Computed values

1. polar orthorhombic (Pca21) HfO2 with Ca on 3.12% of the cation sites and compensating vacancies on 1.56% of the O sites, (001) film, +1% biaxial strain, one Hf31CaO63 SQS: r2SCAN+rVV10 effective coordination number (ECN) of Ca 6.0, average bond length of Ca 2.304 angstrom, effective coordination number (ECN) of Hf 6.6, average bond length of Hf 2.135 angstrom, effective coordination number (ECN) of O 3.4, average bond length of O 2.137 angstrom
2. polar orthorhombic (Pca21) Hf0.5Zr0.5O2 with Ca on 3.12% of the cation sites and compensating vacancies on 1.56% of the O sites, (001) film, -2% biaxial strain, one Zr16Hf15CaO63 SQS: r2SCAN+rVV10 effective coordination number (ECN) of Ca 5.9, average bond length of Ca 2.277 angstrom, effective coordination number (ECN) of Hf 6.7, average bond length of Hf 2.113 angstrom, effective coordination number (ECN) of Zr 6.7, average bond length of Zr 2.128 angstrom